Task: estimate the r²SCAN result for CsGaO2 (space group No. 8).
Answer: ΔE vs. competing phases 21 meV atom⁻¹